We ran DFT (PBE) on MgZnO2 (C2/c) (remark: doubtful: it includes the strain energy of another functional's geometry) and found that its relative energy E_rel (reference: C2/m ordering) is -0.071 meV per atom. We ran rigid-ion Morse (force field) on CoLi2O4Ti (P1, No. 1) (ordered Cm structure) and found that its relative energy E_rel (reference: C2/m ordering) is -21.92 meV per atom. When ScGa2Al2N5 (Cm) is calculated with PET-OMat-S+D3(BJ) (machine-learned potential), the relative energy E_rel (reference: C2/m ordering) is -1.123 meV per atom. We ran MACE-MPA-0 (machine-learned potential) on Cd3O4Zn (C2/m, No. 12) and found that its relative energy E_rel (reference: C2/m ordering) is 0.000 meV per atom. When LiNbSe3 (C2) is calculated with PET-MAD-S 1.6 (machine-learned potential), the relative energy E_rel (reference: C2/m ordering) is 63.30 meV per atom. When HfN2Nb (C2, No. 5) is calculated with AM05 (remark: doubtful: it includes the strain energy of another functional's geometry), the relative energy E_rel (reference: C2/m ordering) is 18.14 meV per atom. When Pb2SeTe (Cm, No. 8) is calculated with LAK (remark: doubtful: it includes the strain energy of another functional's geometry), the relative energy E_rel (reference: C2/m ordering) is -7.446 meV per atom. We ran rev-vdW-DF2 on Pb3Se2Te (C2/m, No. 12) (ordered Immm structure) (remark: doubtful: it includes the strain energy of another functional's geometry) and found that its relative energy E_rel (reference: C2/m ordering) is 5.423 meV per atom.